TiCrP<sub>8</sub> (C2)
functional: PET-OMat-S (machine-learned potential)
formation energy: -0.3 eV/atom